formula & space group & system & theory & remark & result \\
\hline
Sn5Se7 & P21/m & - & DFT-r2SCAN & - & net magnetic moment μ 0.00 μB/atom \\
CdI2-type ZrSe2 & - & temperature: 900, bands: hse06, carriers: electrons, doping: 19 & perturbation theory (r2SCAN) & - & electronic relative permittivity ε_el provided to AMSET 10.7 \\
Nd2Pd3Pb5 & Cmc2_1 & - & DFT-r2SCAN & 4f moments left out & net magnetic moment μ 0.00 μB/atom \\
TiWB2 & Amm2 & - & DFT-r2SCAN & - & mass per unit volume 10.28 g/cc; formation energy ΔE_cp relative to the most competing phases 12 meV per atom; cohesive energy E_c 7.07 eV atom⁻¹; DOS at E_F 0.18 per eV per atom \\
CoPtF6 & R-3 & - & DFT-r2SCAN & - & net magnetic moment μ 0.38 μB/atom \\
CuCd(AsO4)(OH) & Pnma & - & r2SCAN+U & - & net magnetic moment μ 0.00 μB/atom \\
Ba2S & P4/nmm & - & DFT-r2SCAN & - & volume 44.2 A^3/atom \\
Fe5(PO4)4 & P-1 & - & r2SCAN+U & - & maximum local magnetic moment 4.01 μB; saturation magnetic polarisation J_s 0.00 T; ferromagnetic stabilization energy relative to the lowest competing magnetic order -8 meV per magnetic atom \\
CuGaGeS4 & I-4 & - & TASK & - & calculated offset of the lowest direct gap above the band gap from the TASK meta-GGA 0.16 eV \\
Zr3Fe8Sn & R3m & - & DFT-r2SCAN & - & bulk modulus 145 GPa \\
La6N5 & P-3m1 & - & r2SCAN+rVV10 & - & mass per unit volume 6.62 g/cc; formation energy ΔE_cp relative to the most competing phases -5 meV per atom; cohesive energy E_c 5.95 eV atom⁻¹; DOS at E_F 0.38 per eV per atom \\
Mn2Co3Si & P-3m1 & - & DFT-r2SCAN & - & formation energy -0.37 eV atom⁻¹ \\
CrAu5 & Cmmm & - & r2SCAN+rVV10 & - & formation energy -0.05 eV atom⁻¹ \\
Al2SbAs & I-42d & - & r2SCAN+rVV10 & - & net magnetic moment μ 0.00 μB/atom \\
Na2Ni3O6 & C2/m & temperature: 300 & Boltzmann equation in r2SCAN+U & - & average frequency-normalised phonon broadening at 300 K from r2SCAN+U Boltzmann transport calculations 1.03 %; off-diagonal share of the phonon thermal conductivity at 300 K in an r2SCAN+U BTE calculation 3.46 % \\
Mg5(PO4)3F & P6_3/m & - & GW (G0W0 from r2SCAN) & - & calculated band gap 9.03 eV \\